DFT results

formula, symmetry, system, theory, remark, result, observed
ZrTe2, P-3m1, "free-standing 2D crystal, 2 monolayers", PBE+D3(BJ), -, E_vac − E_F 4.89 eV, -
Au2In3Sn(10-11), R-3m, 4.0 Å thick layer, DFT-r2SCAN, doubtful: it includes the strain energy of another functional's geometry, surface formation energy 0.67 J m⁻², -
GeSiN2O, Cm, under -2.25% of biaxial strain in the (100) plane (on the ordered crystal's own axes), DFT-PBEsol, -, calculated largest E_g near the Fermi energy 3.916 eV; calculated ε(lowest unoccupied) − ε(highest occupied) 3.916 eV, -
Sc2TiSiO7, Cm, "(010) surface, 4.3 Å film", WC, -, electron affinity (EA) 2.12 eV, -
YLuO3, R3c, -, DFT-PBE, -, average volume per atom 14.1 Å³/atom, -
C40 TaSi2, P6_422, -, vdW-DF-cx, -, average DOS within approximately ±0.2 eV of the Fermi level 0.365 states/eV per atom, -
Al3AsSb2, P3m1, -, LAK, doubtful: it includes the strain energy of another functional's geometry, formation energy per atom -0.31 eV/atom, -
In2AlGaO6, R3, -, HSE06@PBE, -, calculated energy band gap 3.76 eV, -
SrLaAlO4, I4mm, "N-for-O substitution (N_{O}) (site 2 of 3), 1 in every 20 substituted", vdW-DF-C09, doubtful: it includes the strain energy of another functional's geometry, substitution energy 5.33 eV, -
Y2AlInN4, Pmm2, -, revPBE, -, formation energy per atom -1.01 eV/atom, -
Ag3Cl2F, I4/mmm, -, DFT-PBEsol, -, reciprocal of the direction-averaged inverse hole effective mass 0.709 m₀; elastic modulus C11 63.63 GPa; elastic modulus C12 58.08 GPa; elastic modulus C13 45.67 GPa; elastic modulus C33 88.52 GPa; elastic modulus C44 -2.77 GPa, -
RhCo(11-20), P-6m2, 4.0 Å thick layer, DFT-PBE, -, surface formation energy 2.29 J m⁻², -
ordered Cs0.5Na0.5Au(110), P4/mmm, 5.6 Å thick layer, SevenNet-l3i5 (machine-learned potential), -, surface formation energy 0.12 J m⁻², -
ordered TiSi0.5Ge0.5(010), C2/m, 5.5 Å thick layer, DFT-PBE, -, mean nearest-neighbour distance 2.637 Å; vertical distance between the film's topmost and bottommost nuclei 3.936 Å; minimum distance between any two atoms 2.560 Å, -
B1 YSe, -, "P-for-Se substitution (P_{Se}), 1 in every 16 substituted", DFT-r2SCAN, -, average DOS within approximately ±0.4 eV of the Fermi level 0.486 states/eV per atom, -
Sn4Re4AsS15, P3m1, -, PBE+D3(BJ), -, average DOS within approximately ±0.4 eV of the Fermi level 0.317 states/eV per atom, -
GaAlSb2, R3m, "(11-20) surface, 13.0 Å film", HSE06@PBE, -, valence band maximum below the vacuum level 4.92 eV, -
Mn2SSe, R-3m, -, DFT-r2SCAN, -, highest spin magnetic moment among all atomic sites 4.259 Bohr magnetons, -
Y2Sc2AlInN6, C2, -, SevenNet-0 (machine-learned potential), -, average volume per atom 12.4 Å³/atom, -
CuAl3, P-3m1, "Ge substituting for Al (next to 9 Al and 3 Cu), 1 in 27", DFT (LDA), -, average DOS within approximately ±0.4 eV of the Fermi level 0.316 states/eV per atom, -
NaCoOTe(11-20), R3m, 4.9 Å thick layer, SevenNet-l3i5 (machine-learned potential), "doubtful: the cells may differ in a second way, such as a distortion that only some of them made, so their differences needn't come from the stated change", surface formation energy 0.14 J m⁻², -
Si(001), -, H-terminated 10.9 Å slab, HSE06@PBE, -, calculated energy band gap 1.82 eV, bulk Si (Fd-3m): band gap = 1.1 eV (bulk)
ordered GaSb0.25As0.75, P-43m, "neutral Ga on the Sb site (Ga_{Sb}), cell size N_atoms = 32", DFT-PBEsol, -, average nearest-neighbor outward relaxation at the defect site -0.134 Å; maximum change in position of a host atom 0.134 Å, -
RuNiAl3(110), I4mm, 8.7 Å thick layer, DFT-PBE, -, surface formation energy 1.53 J m⁻², -
epsilon-FeSi-type NiSi(001), -, 6.7 Å thick layer, r2SCAN+rVV10, -, average DOS within approximately ±0.2 eV of the Fermi level 0.353 states/eV per atom, -
La2BC3, Amm2, -, DFT-r2SCAN, -, average volume per atom 18.0 Å³/atom, -
Mg2Cd4Zn4TeS9, R3m, middle pair, DFT-r2SCAN, "doubtful: the cells may differ in a second way, such as a distortion that only some of them made, so their differences needn't come from the stated change", pair interaction energy E_int (negative values indicate attraction) -1.032 eV, -
NiPtMn2, I4/mmm, -, DFT-PBE, not the ground state, ρ 10.85 g/cm^3; mean nearest-neighbour distance 2.638 Å; unit-cell parameter a 4.075 Å; c-axis lattice parameter 6.702 Å; Ni–neighbour distance averaged over the 8 closest atoms 2.638 Å; Pt–neighbour distance averaged over the 8 closest atoms 2.638 Å, -
SrSnF4, R-3m, "S substituting for F (next to 3 Sn and 1 Sr), 1 in 16", SevenNet-0 (machine-learned potential), -, substitution energy 3.71 eV, -
In6Al2N7As, Cm, "Pb-for-In substitution (Pb_{In}) (site 5 of 6), 1 in every 12 substituted", DFT (LDA), doubtful: it includes the strain energy of another functional's geometry, substitution energy 2.04 eV, -
KRbWCl6, F-43m, -, PET-MAD-S 1.6 (machine-learned potential), -, formation energy per atom -1.58 eV/atom, -
FeB-type HfSi, -, "neutral native Si interstitial (Si_{i}), cell size N_atoms = 32", DFT-PBE, -, average DOS within approximately ±0.4 eV of the Fermi level 0.345 states/eV per atom, -